Computed values

monoclinic Cu2MgS2SeSiTe (Cm) by r2SCAN meta-GGA -> electron effective mass 0.27 electron masses
monoclinic N4Si2Sn (Cc), substitutional C impurity at the N site (C_{N}) (site 2 of 4), 1 of 16 replaced by DFT (PBEsol) -> calculated gap between filled and empty levels 0.677 eV
Sc2Mn3Ge (P63/mmc), (10-10) surface, 12.7 Å film by r2SCAN meta-GGA -> density of states within about 0.2 eV of the Fermi level 1.034 states/eV per atom, spin polarisation near the Fermi level -7.49 %, largest spin moment on one atom 3.767 μB
orthorhombic Pd5SiZn2 (Pbam), (100) surface, thickness t = 13.4 Å by PET-OMAD-S (machine-learned potential) -> surface energy 1.56 J/m²
tetragonal C2MnRuY (I-4m2), neutral Y-site vacancy (V_{Y}), 25 atoms per supercell by HSE06 hybrid DFT -> density of states within about 0.4 eV of the Fermi level 0.309 states/eV per atom, spin polarisation near the Fermi level -14.90 %, net spin moment of the cell 9.459 μB, largest spin moment on one atom 2.530 μB
hexagonal AlCaPt (P-62m), (10-10) surface, thickness t = 11.8 Å by r2SCAN meta-GGA -> surface energy 1.07 J/m²
tetragonal InIrRhZr (I-4m2), neutral Rh-on-Zr antisite (Rh_{Zr}), 32-atom cell, μi = μi(pure element) by r²SCAN+D3(BJ)-ATM+SOC (remark: doubtful: it includes the strain energy of another functional's geometry) -> formation energy 2.80 eV
monoclinic Fe4NiPd3 (C2/m) by DFT (PBEsol) -> lowest optical phonon at the zone centre (negative if imaginary) 57.85 cm⁻¹
trigonal CoIrLaO6 (P312), neutral Ir self-interstitial (Ir_{i}), 27 atoms per supercell by r2SCAN meta-GGA -> largest shift of a host atom 0.335 Å
CrAu8 (I4/mmm), Pt substituting for Au (next to 10 Au and 2 Cr), 1 in 24 by r2SCAN meta-GGA -> density of states within about 0.4 eV of the Fermi level 0.337 states/eV per atom, spin polarisation near the Fermi level 12.95 %, largest spin moment on one atom 3.991 μB
orthorhombic AuInSr (Pnma), (100) surface, thickness t = 15.3 Å by r2SCAN meta-GGA -> density of states within about 0.2 eV of the Fermi level 0.548 states/eV per atom
A15 IrTi3, substitutional Sc impurity at the Ti site (Sc_{Ti}), 1 of 24 replaced by r2SCAN meta-GGA -> lattice constant a 5.015 Å, mean distance from the doped site to its 14 nearest neighbours 2.952 Å, change in volume per atom 0.954 %